Simulation summary

* Pt9YMg2 (#123), Cu atom occupying a Mg lattice site (Cu(Mg)), 1 in 4: AM05 (remark: doubtful: it includes the strain energy of another functional's geometry) energy of substitution 2.1 eV
* Al3GaIn4N8 (#156), B atom occupying an Al lattice site (B(Al)) (site 3 of 3), 1 in 9: HSE06 (remark: doubtful: it includes the strain energy of another functional's geometry) energy of substitution 3.6 eV
* Ga4NP2Sb (Pmm2), Te substituting for Sb, 1 in 4: PET-MAD-S 1.6 (machine-learned potential) energy of substitution -0.3 eV
* Pt3Rb2Se4 (#69), Ba atom occupying a Rb lattice site (Ba(Rb)), 1 in 8: PET-MAD-S 1.6 (machine-learned potential) energy of substitution -1.2 eV
* Sr2PdAg (P4/mmm), La substituting for Sr, 1 in 16: HSE06 energy of substitution -0.3 eV
* GaNi4Sc2Ge3 (#115), Cd atom occupying a Ga lattice site (Cd(Ga)), 1 in 4: r²SCAN energy of substitution 1.5 eV
* L12 SnPd3 (#221), Ca atom occupying a Sn lattice site (Ca(Sn)), 1 in 8: SCAN+rVV10 (remark: doubtful: it includes the strain energy of another functional's geometry) energy of substitution 0.0 eV
* AlCuPt2 (#47), Ag atom occupying a Cu lattice site (Ag(Cu)), 1 in 8: optB88-vdW (remark: doubtful: it includes the strain energy of another functional's geometry) energy of substitution 0.6 eV
* In2S3 (R-3c), Nb substituting for In, 1 in 12: PET-OMat-S (machine-learned potential) energy of substitution -0.6 eV
* Au3BaSi (#12), La atom occupying a Ba lattice site (La(Ba)), 1 in 6: HSE06 energy of substitution -0.3 eV
* InGaPSb (Cm), Cd substituting for In (next to 1 P and 3 Sb), 1 in 9: r²SCAN energy of substitution 0.6 eV
* P-AlTi3C, vanadium atom occupying a Ti lattice site, 1 in 24: PBEsol energy of substitution 0.7 eV
* T′-CuLa2O4, Se atom occupying an O lattice site (Se(O)) (4-fold site), 1 in 20: PBEsol energy of substitution 5.5 eV
* MgZn3S4 (P-43m), Cl substituting for S, 1 in 16: LAK (remark: doubtful: it includes the strain energy of another functional's geometry) energy of substitution 1.9 eV
* GaNb2C MAX phase (#194), Mo atom occupying a Nb lattice site (Mo(Nb)), 1 in 16: r²SCAN energy of substitution 0.9 eV
* In3Ga3S2Te4 (Cm), Zn substituting for Ga (site 2 of 3), 1 in 9: rVV10 energy of substitution 0.5 eV
* In2Ba3O5Se (#123), Bi atom occupying a Se lattice site (Bi(Se)), 1 in 4: SOGGA (remark: doubtful: it includes the strain energy of another functional's geometry) energy of substitution 2.8 eV
* IrGe2 (#225), Si atom occupying a Ge lattice site (Si(Ge)), 1 in 16: GAM energy of substitution -0.4 eV
* Sn4TaTi (#140), Zr atom occupying a Ta lattice site (Zr(Ta)), 1 in 4: rev-vdW-DF2 (remark: doubtful: it includes the strain energy of another functional's geometry) energy of substitution -0.6 eV
* ZnCd3Se2Te2 (#25), Ga atom occupying a Cd lattice site (Ga(Cd)) (site 1 of 3), 1 in 12: PBEsol energy of substitution 0.8 eV
* V15Rh (Pm-3m), W substituting for V (site 4 of 4), 1 in 30: PBEsol energy of substitution 0.0 eV
* TiCu2Rb2Te4 (#21), Zn atom occupying a Cu lattice site (Zn(Cu)) (site 2 of 2), 1 in 8: HSE06 (remark: doubtful: it includes the strain energy of another functional's geometry) energy of substitution 0.4 eV
* Hf4S4SeTe3 (P3m1), La substituting for Hf (next to 3 S and 3 Se), 1 in 12: PET-MAD-S 1.6 (machine-learned potential) (remark: doubtful: it includes the strain energy of another functional's geometry) energy of substitution -0.3 eV
* Sn3Ge8Si3 (#8), Al atom occupying a Ge lattice site (Al(Ge)) (site 5 of 8), 1 in 16: LDA (remark: doubtful: it includes the strain energy of another functional's geometry) energy of substitution 0.1 eV